DFT results

When interstitial H in amorphous In-Ga-Zn oxide (In:Ga:Zn = 1:4:1) (174-atom sample no. 2, Fermi level at the conduction band minimum, against ½H2) is calculated with r²SCAN (remark: a learned potential made the glass; the activation energy is too high, to judge by measurements), the E_f + Em (lowest formation energy, long-range migration barrier), q = +1 is 0.67 eV. When interstitial H in amorphous In-Ga oxide (In:Ga = 1:2) (180-atom sample no. 7, Fermi level at the conduction band minimum, against ½H2) is calculated with HSE06 (relaxed in HSE06) (remark: a learned potential made the glass; the activation energy is too high, to judge by measurements), the E_f + Em (lowest formation energy, long-range migration barrier), q = +1 is 0.52 eV. When interstitial H in amorphous In-Ga-Zn oxide (In:Ga:Zn = 5:1:6) (162-atom sample no. 2, Fermi level at the conduction band minimum, against ½H2) is calculated with HSE06 (relaxed in HSE06) (remark: a learned potential made the glass; the activation energy is too high, to judge by measurements), the E_f + Em (lowest formation energy, long-range migration barrier), q = +1 is -0.04 eV. We ran r²SCAN on interstitial H in amorphous In-Ga-Zn oxide (In:Ga:Zn = 1:3:6) (154-atom sample no. 7, Fermi level at the conduction band minimum, against ½H2) (remark: a learned potential made the glass; the activation energy is too high, to judge by measurements) and found that its E_f + Em (lowest formation energy, long-range migration barrier), q = +1 is 0.31 eV. When interstitial H in amorphous In-Zn oxide (In:Zn = 2:1) (168-atom sample no. 8, Fermi level at the conduction band minimum, against ½H2) is calculated with HSE06 (remark: a learned potential made the glass; the activation energy is too high, to judge by measurements; corrected for the glass's own relaxation), the E_f + Em (lowest formation energy, long-range migration barrier), q = +1 is -0.23 eV. We ran HISS on oxygen vacancy (V_O) in a-Ga₂O₃ (180-atom supercell, sample 2, EF at the CBM, referenced to ½O₂) (remark: a learned potential made the glass; not checked against measurements) and found that its E_f + Em (lowest formation energy, long-range migration barrier), q = +2 is 6.37 eV. We ran r²SCAN on H interstitial in amorphous In₂O₃ (180-atom supercell, sample 6, EF at the CBM, referenced to ½H₂) (remark: a learned potential made the glass; the activation energy is too high, to judge by measurements) and found that its E_f + Em (lowest formation energy, long-range migration barrier), q = +1 is -0.39 eV. When an O vacancy in amorphous In-Zn oxide (In:Zn = 1:3) (153-atom sample no. 3, Fermi level at the conduction band minimum, against ½O2) is calculated with HSE06 (relaxed in HSE06) (remark: a learned potential made the glass; not checked against measurements; the highest saddle's energy is only estimated), the E_f + Em (lowest formation energy, long-range migration barrier), q = +2 is 3.34 eV. We ran r²SCAN on interstitial H in amorphous In-Ga-Zn-O with an In:Ga:Zn atomic ratio of 3:1:2 (168-atom supercell, sample 4, EF at the CBM, referenced to ½H₂) (remark: a learned potential made the glass; the activation energy is too high, to judge by measurements) and found that its E_f + Em (lowest formation energy, long-range migration barrier), q = +1 is -0.36 eV. When interstitial H in amorphous In-Ga-Zn oxide (In:Ga:Zn = 5:1:3) (mean over samples, Fermi level at the conduction band minimum, against ½H2) is calculated with DD-PBE0 (remark: a learned potential made the glass; the activation energy is too high, to judge by measurements), the E_f + Em (lowest formation energy, long-range migration barrier), q = +1 is 0.35 eV. When interstitial H in amorphous In-Ga oxide (In:Ga = 1:5) (180-atom sample no. 1, Fermi level at the conduction band minimum, against ½H2) is calculated with HSE06 (relaxed in HSE06) (remark: a learned potential made the glass; the activation energy is too high, to judge by measurements), the E_f + Em (lowest formation energy, long-range migration barrier), q = +1 is 1.00 eV. We ran HSE06 (relaxed in HSE06) on hydrogen interstitial in melt-quenched amorphous InGaZnO₄ (270 K/ps) (168-atom supercell, sample 3, EF at the CBM, referenced to ½H₂) (remark: a learned potential made the glass; the activation energy is too high, to judge by measurements) and found that its E_f + Em (lowest formation energy, long-range migration barrier), q = +1 is 0.20 eV. When an O vacancy in amorphous Ga-Zn oxide (Ga:Zn = 1:2) (156-atom sample no. 2, Fermi level at the conduction band minimum, against ½O2) is calculated with HISS (remark: a learned potential made the glass; not checked against measurements; corrected for the glass's own relaxation), the E_f + Em (lowest formation energy, long-range migration barrier), q = +2 is 5.46 eV. When an O vacancy in amorphous In-Ga-Zn oxide (In:Ga:Zn = 3:2:1) (174-atom sample no. 6, Fermi level at the conduction band minimum, against ½O2) is calculated with r²SCAN (remark: a learned potential made the glass; not checked against measurements), the E_f + Em (lowest formation energy, long-range migration barrier), q = +2 is 3.03 eV. When V_O in a-In-Ga-Zn-O (In:Ga:Zn = 10:1:1) (177-atom supercell, sample 5, EF at the CBM, referenced to ½O₂) is calculated with r²SCAN (remark: a learned potential made the glass; not checked against measurements), the E_f + Em (lowest formation energy, long-range migration barrier), q = +2 is 2.34 eV. When an O vacancy in amorphous In-Zn oxide (In:Zn = 1:1) (mean over samples, Fermi level at the conduction band minimum, against ½O2) is calculated with HSE06 (remark: a learned potential made the glass; not checked against measurements), the E_f + Em (lowest formation energy, long-range migration barrier), q = +2 is 2.77 eV.